Calculated properties

* amorphous InGaZnO4 with a low mass density of 5.53 g cm⁻³, O atom (bonded to 2 Ga and 1 Zn; 3.34 Å from the defect) at an O vacancy (charge 0; the missing O was bonded to 1 Ga and 3 Zn; nearest metals Zn at 1.7 Å, Ga at 1.8 Å, Zn at 2.2 Å, Zn at 3.3 Å and Zn at 3.5 Å): r2SCAN (remark: such values missed their lab check; a learned potential made the glass) quadrupole coupling C_Q of ¹⁷O 5.52 MHz, field-gradient asymmetry η 0.14